When triclinic Mg2ZnIn2Se6 (P1, No. 1) is calculated with DFT-HSE06 (remark: doubtful: it includes the strain energy of another functional's geometry), the enthalpy of mixing ΔH_mix from the R3 end members Zn3In2Se6 and Mg3In2Se6 is 1.642 meV atom⁻¹.